Formula, Space group, System, Method, Remark, Result
"Bi2O3 (010) (P2_1/c) on a Nb2O5 (100) (C2/c) substrate, lattice match 2", -, -, r2SCAN+rVV10, -, ideal work of separation 0.835 J/m2; minimum distance across the interface d_min 1.89 Å; interface dipole -2.17 eV
LaRh (111) (Cmcm)/CaO (100) (Fm-3m) stack, -, -, r2SCAN+rVV10 with HSE06 band edges, this method failed a lab check: a barrier's change between two metals on one substrate, n-type Schottky barrier 1.82 eV; p-type Schottky barrier 3.49 eV
YNiBi (110) (F-43m)/YPtSb (110) (F-43m) heterojunction, -, -, r2SCAN+rVV10 with HSE06 band edges, -, VBO (YNiBi − YPtSb) -0.303 eV; CBO (YNiBi − YPtSb) -0.726 eV
NaCl (100) (Fm-3m)/Te (10-10) (P3_121) heterojunction, -, -, r2SCAN+rVV10 with HSE06 band edges, -, VBO (NaCl − Te) -2.91 eV; CBO (NaCl − Te) 3.36 eV
LaSb5O12 (10-14) (R-3m)/Cu2GeS3 (010) (Cc) heterojunction, -, -, r2SCAN+rVV10 with HSE06 band edges, -, VBO (LaSb5O12 − Cu2GeS3) -1.52 eV; CBO (LaSb5O12 − Cu2GeS3) 1.95 eV
monoclinic Zn2GaTi2N5, Cc, -, r2SCAN, -, K0 176 GPa
tetragonal Er2OsIr, P4/mmm, (210)-oriented surface, r2SCAN, -, vacuum work function 3.27 eV
MgS (100) (Fm-3m)/Lu2O3 (100) (Ia-3) heterojunction, -, -, r2SCAN+rVV10 with HSE06 band edges, -, VBO (MgS − Lu2O3) 1.05 eV; CBO (MgS − Lu2O3) -0.836 eV